crystal	space group	system	method	remark	result
CaRu₃O₁₂	R3c	-	DFT-r2SCAN	-	Ru–O nearest-neighbor distance 1.68 Å; Ca–O nearest-neighbor distance 2.33 Å
RbMoO(PO₄)Cl	P4/nmm	-	r²SCAN+U and HSE06	-	high-frequency relative permittivity 2.82; ionic part of the relative permittivity 5.00; optical refractive index 1.68; Δn 0.064; sub-bandgap reflectance 0.064; electronic polarizability 14.3 Å³ per formula unit
Sr3TiVO7	I4mm	-	r²SCAN+U and PBEsol+U	-	highest polar LO phonon frequency 729 1/cm
Lu₂CdS₄ thiospinel	-	-	DFT-r2SCAN	-	Lu-projected mean phonon frequency 103 1/cm; Cd-projected mean phonon frequency 101 1/cm; S-projected mean phonon frequency 243 1/cm
Ti₃N	P6₃22	-	DFT-r2SCAN	-	phonon energy at which the cumulative resistivity at 77 K reaches 50% of its total 17 meV
Zn₂PtO₄	P4₃22	-	DFT-HSE06	-	high-frequency relative permittivity 4.85; optical refractive index 2.20; Δn 0.011; sub-bandgap reflectance 0.141; electronic polarizability 10.5 Å³ per formula unit
MgP	P42/mnm	at 600 K	DFT-r2SCAN	-	ω at 50% κph accumulation (100 nm grains) 92 1/cm; ω at 90% κph accumulation (100 nm grains) 236 1/cm
Fe₃Al₂Si₄	Cmcm	evaluated at temperature T = 300 K	DFT-r2SCAN	-	κL along a 9.5 W m-1 K-1; b-axis lattice thermal conductivity 6.7 W m-1 K-1; lattice thermal conductivity along the c axis 8.3 W m-1 K-1
alpha-PbSnF₄	-	-	r²SCAN+rVV10	-	formation energy -2.53 eV/atom
dolomite-type BaTi(BO3)2	R-3	electrons	r²SCAN + spin-orbit coupling	-	900 K Seebeck coefficient when doped to 1e+18 carriers per cubic centimeter -784 μV/K; 900 K Seebeck coefficient when doped to 1e+19 carriers per cubic centimeter -586 μV/K; 900 K Seebeck coefficient when doped to 1e+20 carriers per cubic centimeter -388 μV/K; 900 K Seebeck coefficient when doped to 1e+21 carriers per cubic centimeter -199 μV/K
ZnBe₂S₃	Fdd2	electrons as charge carriers	r²SCAN + spin-orbit coupling	-	600 K Seebeck coefficient when doped to 1e+18 carriers per cubic centimeter -533 μV/K; 600 K Seebeck coefficient when doped to 1e+19 carriers per cubic centimeter -340 μV/K; 600 K Seebeck coefficient when doped to 1e+20 carriers per cubic centimeter -178 μV/K; 600 K Seebeck coefficient when doped to 1e+21 carriers per cubic centimeter -58 μV/K
MgSc₂VO₆	P1	-	r²SCAN+U	without LO-TO splitting	ω_max(Γ) 692 1/cm